Tl5RbCl5Br (Pmmm) | B3LYP | calculated direct gap Eg,dir 3.873 eV